Calculations on the reaction O-H* + MoCl5 → O-MoCl4* + HCl at a full inhibitor layer of methanesulfonic acid (bound by MeSO3H + OH* → CH3SO3* + H2O; 3.4 per nm²) on amorphous SiO2 with 4.1 OH per nm² (1.45 nm² cell) with optB88-vdW//r2SCAN+rVV10 (remark: not checked against measurements; a higher saddle may lie on the way; one patch of a glass that a learned potential made; the slab has a lower form) yield a transition-state energy relative to the separated reactants of 1.73 eV, a transition-state energy relative to the adsorbed state of 2.55 eV and a transition-state energy difference between the inhibited and uninhibited surfaces (inhibited − uninhibited, each at its best site) of 2.35 eV.